Simulation summary

Formula & Symmetry & System & Method & Remark & Result \\
\hline
hydroxylated α-cristobalite SiO2(101) (single silanols, 4.9 OH/nm²) & - & O atom (in C3H11HfO6Ti; bonded to C and Ti; one of 2 alike) of the adsorbed product of the step Hf-O-H* + Ti(OMe)4 → Hf-O-Ti(OMe)3* + MeOH (earlier: HfCl4 binds at O-H and loses Cl as HCl, then H2O replaces the grafted group's Cl with OH, releasing HCl (three times)), surface concentration Γ = 0.61 nm⁻² & HSE06 ΔSCF on r2SCAN+rVV10 geometries & not checked against measurements; the product may have lower forms & core-level O 1s binding-energy shift (relative to O bonded to C and Ti in gaseous Ti(OMe)4) 0.66 eV \\
ZnO (zinc oxide) & - & C_O, charge -1, spin 1/2, about C1 symmetry, nucleus: C with 4 Zn at 1.95 to 1.97 Å, part of the defect and with the most spin & HSE06 & - & ¹³C Fermi contact term a 38.6 MHz; ¹³C anisotropic hyperfine parameter b (A∥ = a + 2b) 54.6 MHz; integrated spin magnetization in the atom's Voronoi volume 0.628 electrons; site-projected net spin of s character (PAW sphere) 0.017 electrons; atomic p spin population ρ_p (PAW sphere) 0.319 electrons \\
TiSi2(001) (Strukturbericht C54, clean surface) & - & Si atom (in SiH3; bonded to 3 H, and to Si and Ti of the surface) of reacted Si2H6 (split into 2 × SiH3 (on Si and Ti)), surface concentration Γ = 0.64 nm⁻² & r2SCAN ΔSCF on r2SCAN+rVV10 geometries & its lab check passed, but had no case like this; the thin slab distorts; the surface is metastable, as it has a lower form; other products may be lower & Si 2p3/2 core-electron binding energy (CEBE) from E_F on a scale anchored to one measured line 100.06 eV; ΔE_B(Si 2p3/2) relative to the substrate line 1.08 eV; ΔBE_initial(Si 2p3/2) vs. substrate peak 0.48 eV; final-state component of the Si 2p3/2 CLS (referenced to the substrate line) 0.60 eV \\
GaN (gallium nitride) & - & Ga_N, spin magnetic moments of 1 and 0 μB in charge states -1 and -2, respectively & HSE06 + one-dimensional multiphonon theory & the carrier changes its orbital on the way; other routes probably dominate; such values missed their lab check badly, and real capture can be far faster & direct multiphonon electron capture cross-section at 300 K, charge state -1 9.6e-21 cm²; direct multiphonon electron capture cross-section at 150 K, charge state -1 5.3e-22 cm²; direct multiphonon electron capture cross-section at 450 K, charge state -1 3.4e-20 cm²; nonradiative electron capture coefficient at 300 K, direct multiphonon emission, for a center initially in charge state -1 2.5e-13 cm³/s; E_σ for electron capture near 300 K, initial charge state q = -1 0.09 eV \\
P21/c monoclinic Hf0.5Zr0.5O2 with 12.5% Gd and 6.25% Ti cation-site substitution and 3.12% compensating O-site vacancies & - & no applied stress, one SQS realization with cell contents Hf13Zr13Gd4Ti2O62 & r2SCAN+rVV10 & - & average low-frequency dielectric constant at constant strain 19.9; smallest eigenvalue of the static ε_r tensor at zero strain change 15.9; median principal value of the static relative permittivity tensor, constant strain 20.3; highest principal static k value at fixed strain 23.6 \\
WC-type NbN & - & r²SCAN geometry & LAK & - & ballistic-limit conductance per cross-sectional area, current crossing the (0001) plane 0.0444 ×10¹⁵ S/m²; ballistic-limit conductance per cross-sectional area, current crossing the (10-10) plane 0.0606 ×10¹⁵ S/m²; ballistic-limit conductance per cross-sectional area, current crossing the (11-20) plane 0.0606 ×10¹⁵ S/m²; ballistic-limit conductance per cross-sectional area, current crossing the (10-11) plane 0.0548 ×10¹⁵ S/m² \\
gas-phase dissociation Ti(OMe) → Ti + OCH3 & - & - & CCSD(T)//ωB97X-D3(BJ) & not checked against measurements; a ground state's spin is unsure & ΔE_diss(0 K) 3.89 eV \\
the gas-phase dissociative ionization e⁻ + ZrCl3I → ZrCl2I + Cl⁺ + 2 e⁻ & - & - & CCSD(T)//ωB97X-D3(BJ) & not checked against measurements & thermodynamic threshold energy at 0 K 17.78 eV \\
SiH3F* dissociation to SiH2F* + H* on the NiSi(111) surface exposing both Ni and Si & - & - & optB88-vdW//rev-vdW-DF2 & the same calculation in rev-vdW-DF2 missed its lab check; no saddle was found on the path & maximum energy along the proposed reaction path, relative to the adsorbed reactant 0.20 eV; highest energy on the proposed pathway, relative to the vapour-phase reactant -0.14 eV \\
CCHCHCCHC on CO/Rh(111) at a precoverage of 4.0 CO/nm² & - & slab cell with a surface area of 1.01 nm² & rev-vdW-DF2 & - & smallest bond length between C of the adsorbate and Rh of the surface 1.95 Å; longest C-C bond length in the adsorbate 1.47 Å; longest carbon-hydrogen bond length in the adsorbate 1.10 Å \\
4H-SiC & - & Fe diffusing interstitially, path: the lowest for long-range travel within one plane, charge 0 & r2SCAN & not checked against measurements & activation barrier for hopping 2.11 eV \\
ScF3(100) at its fivefold site & - & reaction Sc(TMEDA)* + 3 F* → Sc vacancy + ScF3(TMEDA)(g) (TMEDA = tetramethylethylenediamine) at a top Sc atom (originally bonded to 5 F), 1.62 nm² slab cell & r2SCAN+rVV10 & not checked against measurements; the vacancy's form may be peculiar to r2SCAN+rVV10 & E_des of the etch product 5.26 eV \\
amorphous mixed oxide of indium, gallium and zinc in the atomic proportions 10:1:1 & - & In atom (with a share of the trapped electrons; neighbours O at 2.11, 2.23, 2.25 and 2.27 Å; nearest metal In at 2.83 Å; 3.62 Å from the defect) at interstitial H (charge -1; as a hydroxyl; nearest metals Ga at 2.4 Å, In at 2.8 Å, In at 3.0 Å, In at 3.1 Å and In at 3.1 Å) & HSE06 on r2SCAN geometries & such values missed their lab check, which had only other elements; a learned potential made the glass; metals trap two of the electrons, and in HSE06 such forms are almost never as stable as charge +1; includes a lasting rearrangement of the glass; the sign means little, as η is near 1 & ¹¹⁵In NQCC (C_Q) 174 MHz; electric-field-gradient (EFG) asymmetry η 0.95 \\
clean amorphous InGaZnO4 with adsorbed H2O & - & coverage 0.86 per nm², reacted: split into OH (on Ga and In) and H (on O), 1 O-H bond opened & rev-vdW-DF2//r2SCAN+rVV10 & not checked against measurements; one small patch, and a learned potential made the glass; other products may be lower & ΔE_ads, reactive, from the gas phase (exothermic < 0) -1.12 eV \\
Ni on Mo's site in free-standing monolayer 2H-MoSe2 & - & - & dielectric-dependent range-separated hybrid r2SCAN & such values missed their lab check & trap level E_t − E_v (0/1+) 0.50 eV; trap depth E_c − E_t (0/1+) 1.93 eV; Fermi-level position of the +1/0 charge-state transition, with the vacuum level as zero -5.48 eV; trap level E_t − E_v (1−/0) 1.59 eV; trap depth E_c − E_t (1−/0) 0.85 eV; Fermi-level position of the 0/-1 charge-state transition, with the vacuum level as zero -4.40 eV \\
Si on Ti's site in a stack of orthorhombic Hf0.5Zr0.5O2 between TiN(111) electrodes with 5.6 more O per nm² & - & in the electrode's outer plane at interface 1, at a site bonded to 3 N + 3 O, 6.3×10¹³ per cm² & PBEsol & one site in one model & Q_Bader(Si) 2.99 e \\
AlS monolayer of the GaSe structure type on a polar single-layer α-In2Se3 substrate & - & 2×2 on √3×√3 cells, rotated by 30°, the polar layer strained to fit, the polar layer's dipole away from GaSe-type AlS, which lies on its sixfold side & rev-vdW-DF2 & not checked against measurements & interlayer E_bind 13.40 meV Å⁻²; interlayer distance between facing atomic planes 3.360 Å; voltage of the top-side vacuum with respect to the bottom-side vacuum -0.994 V \\
β-Si3N4 & P6_3/m, no. 176 & Sc_Si, defects of charge -1, no scattering by free electrons or holes, mean over crystal directions & r2SCAN + T-matrix and Boltzmann transport & this method missed its lab check on dopants that give free carriers; the defect's scattering is probably a little low; rough, as it's largely extrapolated to long waves; this method makes the pure crystal's conductivity far too high & 300 K lattice thermal conductivity at a defect density of 1E21 cm-3 30.7 W/mK \\
cyclo[C(C(C)(CH3))CCC(CH2)CHCH] adsorbed on Ru(0001) & - & - & optB88-vdW//rev-vdW-DF2 & the same calculation in rev-vdW-DF2 missed its lab check & formation energy referenced to gas-phase CH4 and H2 9.04 eV \\
zinc-blende Si0.5Ge0.5 & - & nearest-neighbor Va_Si–Va_Ge pair, an ordered alloy, charge +1, spin 1/2, about Cs symmetry, nucleus: Si with 4 Ge at 2.40 Å, 11.74 Å from the atom with the most spin & HSE06 & rough, as it's sensitive to the k-mesh; the isotropic part lacks core polarization & Si-29 contact hyperfine constant -9.82 MHz; ²⁹Si dipolar hyperfine coupling T (A∥ = a_iso + 2T) -0.78 MHz \\
orthorhombic Pca2₁ HfO2 & - & stress-free, uniform polarization reversal with oxygen crossing the cation planes, through Pbcm & RPA@r2SCAN on r2SCAN+rVV10 geometries & not checked against measurements & ferroelectric switching energy barrier 180.2 meV per formula unit \\
Co substituting for Ni at the Σ3 (112)[1-10] symmetric tilt grain boundary in CsCl-type NiAl & - & 4.98 solute atoms per nm² & LDA + Landauer transport & the same calculation in r2SCAN missed its lab check on pure metals' clean boundaries; the solute hardly binds there; the solute's site lies off the boundary plane; what a magnetic solute adds depends strongly on the functional; the functionals differ on the solute's moment; may not be converged; its magnetic state is unsure & AR_↑ 0.909 fΩ m²; spin-down specific resistance 0.909 fΩ m² \\
ZnSe (zinc selenide) & F-43m, no. 216 & shear displacement of 1/2[1-10] across the (111) slip plane, shuffle plane, 2% in-plane biaxial tension & HSE06 on r2SCAN geometries & not checked against measurements & unstable stacking-fault energy, relaxed only along the normal 873 mJ/m² \\
gaseous RuCl2(CO)3 & - & at 10 Pa with 100 Pa N2 as the bath gas & unimolecular rate theory on ωB97M-V//PBE0-D3(BJ) & this method missed its lab check on main-group rates; faster routes may be missing & log₁₀ k_uni,tot (s⁻¹), upper bound for one-step decomposition at T = 100 °C 6.9; log₁₀ k_uni,tot (s⁻¹), upper bound for one-step decomposition at T = 200 °C 6.9; log₁₀ k_uni,tot (s⁻¹), upper bound for one-step decomposition at T = 300 °C 6.8; log₁₀ k_uni,tot (s⁻¹), upper bound for one-step decomposition at T = 400 °C 6.8 \\
extra Ru atom in amorphous SiO2 with one OH group per six Si & - & E_F − E_VBM = E_g/2 & HSE06 on r2SCAN geometries & not checked against measurements; the glass is a bond-switching model & q of the most stable charge state 1 e \\
reaction 3 NiSi(s) + Ni(PF3)4(g) → 2/3 Ni5P4(s) + 2/3 NiP2(s) + 3 SiF4(g) & - & - & rev-vdW-DF2 & this method missed its lab check, putting depositions too far uphill & reaction energy without zero-point or thermal corrections -8.94 eV; Gibbs reaction energy at 200 °C, all gases at 1 bar each -10.18 eV; Gibbs reaction energy at 300 °C, all gases at 1 bar each -10.41 eV; Gibbs reaction energy at 400 °C, all gases at 1 bar each -10.64 eV \\
the gas-phase reaction BCl2(OSiMe3) → BCl2 + OSiMe3 & - & - & PBE0-D3(BJ) & - & d_reactant(B-O), leaving ligand 1.321 Å; Wiberg-Mayer bond order to the leaving group (total) 1.23; relaxed force constant of the breaking bond 721 N/m; total Bader charge of the departing ligand in the reactant complex -0.77 e; bond snapping energy (electronic, unrelaxed fragments) 633 kJ mol⁻¹ \\
gas-phase dissociative ionization e⁻ + AlH2(vinyl) → AlH2⁺ + C2H3 + 2 e⁻ & - & - & B2GP-PLYP-D3(BJ)//ωB97X-D3(BJ) & not checked against measurements & thermodynamic threshold energy at 0 K 10.94 eV \\
the gas-phase abstraction WF6 + H → WF5 + HF & - & - & CCSD(T)//ωB97X-D3(BJ) & the same calculation in ωB97M-V missed its lab check on activation energies; strong spin-orbit coupling is left out; its basis overbinds saddles with such heavy atoms, so the barrier is probably too low & enthalpy barrier at 298 K with respect to the free reactants on the doublet potential energy surface 83.5 kJ mol⁻¹ \\
wurtzite AlN with Ca on 16.7% of the cation sites and Si on 16.7% of the cation sites & - & (0001) film at +2% biaxial strain, one quasi-random Al32Ca8Si8N48 cell & LDA & not checked against measurements & cell parameter a 3.225 Å; c-axis lattice parameter 4.958 Å \\
monoclinic ZrO2 & P2_1/c, no. 14 & nearest-neighbor F_i–Ge_Zr pair, charge state -1, at the O site coordinated by 3 Zr at 2.05–2.16 Å & r2SCAN & such values missed their lab check & initial-state O 1s core-level shift ΔE_B with respect to the perfect crystal for the atom at 1.6 Å from the defect centre -0.92 eV; initial-state O 1s core-level shift ΔE_B with respect to the perfect crystal for the atom at 2.0 Å from the defect centre 0.41 eV; initial-state O 1s core-level shift ΔE_B with respect to the perfect crystal for the atom at 2.1 Å from the defect centre 0.41 eV; initial-state O 1s core-level shift ΔE_B with respect to the perfect crystal for the atom at 2.6 Å from the defect centre 0.23 eV; initial-state O 1s core-level shift ΔE_B with respect to the perfect crystal for the atom at 3.0 Å from the defect centre -0.54 eV; initial-state O 1s core-level shift ΔE_B with respect to the perfect crystal for the atom at 3.1 Å from the defect centre -0.36 eV \\
sublimation Zn4(OCH2tBu)4(Et)4(s) → Zn4(OCH2tBu)4(Et)4(g) & - & crystalline molecular solid, P42/n symmetry, primitive-cell Z = 2 & PBE0-D4//rev-vdW-DF2 & the same calculation in rev-vdW-DF2 missed its lab check on differences between like compounds & vibrationless sublimation energy Δ_subE at 0 K 146.4 kJ mol⁻¹; heat of sublimation at 298 K 144.6 kJ mol⁻¹; D4 dispersion correction to the static sublimation energy 174.9 kJ mol⁻¹ \\